Computed values

We ran GGA-PBEsol on Cu2PbSiSe2Te2 (space group C2) and found that its ΔH_f is -0.16 eV/atom.